Calculated properties

crystal & symmetry & method & remark & E$_f$ [eV atom⁻¹] \\
\hline
Zr$_2$TiO & No. 15 & HSE06 hybrid DFT & - & -1.42 \\
LaPtPdAu & No. 47 & GGA-PBEsol & - & -0.73 \\
PtTa$_2$S$_3$Se$_3$ & No. 156 & rVV10 & - & -0.73 \\
HgZn$_3$Se$_2$Te$_2$ & No. 6 & GGA-PBEsol & - & -0.42 \\
Sr$_2$HfO$_4$ & No. 55 & r²SCAN+rVV10 & - & -3.48 \\
YInSc$_2$Al$_2$N$_6$ & No. 8 & GGA-PBEsol & - & -1.27 \\
Cd$_3$Zn$_5$S$_5$Se$_3$ & No. 156 & GAM & doubtful: it includes the strain energy of another functional's geometry & -0.54 \\
Cd$_2$Zn$_2$STe$_3$ & No. 6 & GGA-PBEsol & - & -0.39 \\